Compound  Symmetry  System  Theory  Remark  Result  measured
BiScSe3  P21/m  -  DFT-HSE06  -  formation energy per atom -1.16 eV/atom  -
Ta6FeRu  C2/m  -  DFT-r2SCAN  -  density of states N(E) averaged over approximately EF ± 0.4 eV 0.638 states/eV per atom  -
VZrTe4  -  As_Te center (next to 1 V and 2 Zr) in a sheet, substituted fraction x = 1/24  DFT-HSE06  doubtful: this k-mesh is coarse for a metal  vacuum work function 5.22 eV  -
MnC2O6  R-3  sheet, 2 layers  r²SCAN+rVV10  doubtful  effective mass of electrons 4.49 mₑ  -
Ga3Cd3V  R-3m  -  DFT-r2SCAN  -  calculated electronic band gap 0.00 eV  -
Al2TeSe  P3m1  Zn substituting for Al (site 2 of 4), 1 in 16  PBEsol+D3(BJ)  doubtful: it includes the strain energy of another functional's geometry  substitution energy 0.53 eV  -
AlRu4Ta2Ti  P4/mmm  (110) surface plane, film thickness 10.9 Å  DFT-r2SCAN  -  vacuum work function 4.60 eV  -
MgO  P63mc  (10-10) surface plane, film thickness 11.3 Å  DFT-PBEsol  -  conduction band minimum below the vacuum level 3.10 eV  MgO (rocksalt, Fm-3m): electron affinity 0.85 eV (300 K)
ScYRb2S4  -  slab cut parallel to the (11-20) plane, ca. 8 Å thick, outermost rubidium exchanged for sodium  DFT-r2SCAN  -  E_vac − E_VBM 4.62 eV  -
Cs3KRb2S6  Imm2  -  MACE-MPA-0 (machine-learned potential)  -  polycrystalline transverse sound velocity 1.399 km s⁻¹; θD^el 136.1 K  -
Heusler InPd2Sc  -  Ni_Pd center, substituted fraction x = 1/16  PET-OMat-S (machine-learned potential)  -  substitution energy 0.86 eV  -
GeS  Amm2  -  DFT-HSE06  -  density of states N(E) averaged over approximately EF ± 0.4 eV 0.042 states/eV per atom  -
NbFeBa2O6  Fm-3m  Ta_Nb center, substituted fraction x = 1/4  vdW-DF-C09  not the ground state  total magnetization of the cell 20 μB; largest atomic spin magnetic moment 4.015 μB  -
Ti3RhZn2  P4mm  -  r²SCAN+SOC  -  density of states N(E) averaged over approximately EF ± 0.4 eV 0.656 states/eV per atom  -
FeCoMn4  P21/m  -  DFT-PBEsol  doubtful  average distance from Fe to its 12 nearest neighbors 2.452 Å  -
V2CoS4  C2/m  -  optB88-vdW  doubtful: it includes the strain energy of another functional's geometry  formation energy per atom -0.99 eV/atom  -
ordered Al2SiSe0.5S0.5  I-4  -  DFT-r2SCAN  -  hole eff. mass (directional harmonic avg.) 0.590 mₑ; arithmetic mean of the Voigt and Reuss shear moduli 37.56 GPa; isotropic Young's modulus in the Voigt–Reuss–Hill (VRH) scheme 95.34 GPa; ΔE_mix vs. I-42d Al2SiS and I-42d Al2SiSe 3.355 meV atom⁻¹; Poisson's ratio νH in the Hill approximation 0.269; longitudinal wave velocity of the polycrystalline aggregate 6.838 km s⁻¹  -
K4Mg4As2BiSb  I4mm  -  DD-RSH-CAM  -  calculated electronic band gap 1.67 eV  -
Y2Ni2Ga  Immm  (100) surface, 8.3 Å film  r²SCAN-L  doubtful: it includes the strain energy of another functional's geometry  surface energy γ 1.37 J/m²  -
Zn2BaGeSi  I4mm  v_Ge^{×} center, 25-atom cell, μi = μi(pure element)  TM  doubtful: it includes the strain energy of another functional's geometry  formation energy E_f 1.98 eV  -
Ru7Nb6Ta  C2/m  (100) surface plane, film thickness 9.2 Å  BEEF-vdW  -  density of states N(E) averaged over approximately EF ± 0.2 eV 0.919 states/eV per atom  -
gamma-Mg2SiO4  -  Au_Si center, substituted fraction x = 1/8  OFR2  -  total magnetization of the cell 3 μB; largest atomic spin magnetic moment 1.034 μB  -
ZnHg5S3Se3  P3m1  Sb_Se center (site 1 of 3), substituted fraction x = 1/9  DFT-r2SCAN  -  unit-cell edge length a 4.204 Å; c-axis length 21.04 Å; average nearest-neighbor distance at the 4-coordinate dopant site 2.708 Å; ΔV/V (per-atom volumes) 0.838 %  -
orthorhombic VCaO3  Pnma  (100) surface plane, film thickness 10.6 Å  DFT-HSE06  -  largest atomic spin magnetic moment 1.431 μB  -